First-principles data

Q: What does LC-ωPBE-D3(BJ)/SMD//B3LYP-D4 give for the aqueous cleavage of the Si-Si bond of SiH(OSiH3)(SiH3)-SiH3 (a cluster model of silicon's native oxide) by water (helped by NH3) (1 M etchant, 3 more waters treated explicitly, associative channel) (remark: this method missed its lab check)?
A: The relative Gibbs energy of the post-reaction complex (25 °C, separated reactants as zero) is -70.6 kJ mol⁻¹.

Task: estimate the PBE0-D3(BJ)/SMD//B3LYP-D4 result for H3O⁺-mediated Ge–O bond hydrolysis in Ge(OH)3–OGe(OH)3 (GeO2 cluster model) in aqueous solution (1 M etchant, 4 more waters treated explicitly, associative channel) (remark: this method missed its lab check; probably too high, as the hydronium must stay beside the bond).
Answer: relative Gibbs energy of the post-reaction complex (25 °C, separated reactants as zero) 22.5 kJ mol⁻¹

Q: What does ωB97M-V/C-PCM//B3LYP-D4 give for the aqueous cleavage of the Si-H bond of SiH(NH2)2-H (a cluster model of hydrogen-rich nitride or polysilazane) by OH⁻ (3 further explicit waters, etchant at 1 mol/L, associative path) (remark: this method missed its lab check)?
A: The relative Gibbs energy of the post-reaction complex (25 °C, separated reactants as zero) is -70.7 kJ mol⁻¹.

Q: What does LC-ωPBE-D3(BJ)/SMD//B3LYP-D4 give for the cleavage of the Si–O bond in the cluster model Si(NH2)(OH)2–OSiH3 of silicon oxynitride by HF2⁻ and NH4⁺ in water (extra explicit H2O: 3, etchant: 1 mol/L, preassociated, mechanism: associative) (remark: this method missed its lab check)?
A: The relative Gibbs energy of the post-reaction complex (25 °C, separated reactants as zero) is -20.5 kJ mol⁻¹.

Q: What does r2SCAN-D4/SMD//B3LYP-D4 give for Si-N bond breaking by 2 HF (aqueous, Si3N4 cluster model Si(OH)3-N(SiH3)2) (extra explicit H2O: 3, etchant: 1 mol/L, preassociated, mechanism: associative) (remark: this method missed its lab check)?
A: The relative Gibbs energy of the post-reaction complex (25 °C, separated reactants as zero) is -25.6 kJ mol⁻¹.

Task: estimate the LC-ωPBE-D3(BJ)/SMD//B3LYP-D4 result for the wet-etch step in which aqueous HF2⁻ breaks the In-N bond of the InN cluster model In(OH)F(H2O)-NHIn(OH)2(H2O) (3 additional explicit water molecules, 1 M etchant, pathway in which the metal first binds the incoming group) (remark: this method missed its lab check; includes the metal's uptake of water; the metal may hold too few waters; forms with a further bridge, which can be much lower, were left out).
Answer: relative Gibbs energy of the post-reaction complex (25 °C, separated reactants as zero) -56.7 kJ mol⁻¹

Task: estimate the PBE0-D3(BJ)/SMD//B3LYP-D4 result for Si-Si bond cleavage in Si(SiH3)F2-SiH3 (a cluster model of silicon) by HF2⁻ in aqueous solution (1 M etchant, 4 more waters treated explicitly, associative channel) (remark: this method missed its lab check).
Answer: relative Gibbs energy of the post-reaction complex (25 °C, separated reactants as zero) -109.3 kJ mol⁻¹

Task: estimate the LC-ωPBE-D3(BJ)/SMD//B3LYP-D4 result for the wet-etch step in which aqueous OH⁻ breaks the Si-Ge bond of the SiGe cluster model Si(OH)F2-GeH3 (1 M etchant, 3 more waters treated explicitly, associative channel) (remark: this method missed its lab check).
Answer: relative Gibbs energy of the post-reaction complex (25 °C, separated reactants as zero) -138.8 kJ mol⁻¹

Q: What does LC-ωPBE-D3(BJ)/SMD//B3LYP-D4 give for the wet-etch step in which aqueous HF2⁻ breaks the Mo-O bond of the MoO3 cluster model MoO2(OH)-OMoO2OH (6 additional explicit water molecules, 1 M etchant, pathway in which the metal first binds the incoming group) (remark: this method missed its lab check; includes the metal's uptake of water; the metal may hold too few waters; forms with a further bridge, which can be much lower, were left out)?
A: The relative Gibbs energy of the post-reaction complex (25 °C, separated reactants as zero) is -42.8 kJ mol⁻¹.

Q: What does LC-ωPBE-D3(BJ)/SMD//B3LYP-D4 give for Si-Si bond cleavage in SiH2(SiH3)-SiH3 (a cluster model of silicon) by OH⁻ in aqueous solution (1 M etchant, 4 more waters treated explicitly, associative channel) (remark: this method missed its lab check)?
A: The relative Gibbs energy of the post-reaction complex (25 °C, separated reactants as zero) is -60.0 kJ mol⁻¹.

Q: What does ωB97M-V/SMD//B3LYP-D4 give for the aqueous cleavage of the In-O bond of In(OH)2(H2O)-OIn(OH)2(H2O) (a cluster model of In2O3) by H3PO4 (3 further explicit waters, etchant at 1 mol/L, a path on which the metal first binds the new group) (remark: this method missed its lab check; includes the metal's uptake of water; the metal may hold too few waters; forms with a further bridge, which can be much lower, were left out)?
A: The relative Gibbs energy of the post-reaction complex (25 °C, separated reactants as zero) is -92.6 kJ mol⁻¹.